Calculated properties

- gaseous Pt(HCOO)Cl(CO)2: ωB97X-D3(BJ) μ_tot 2.50 D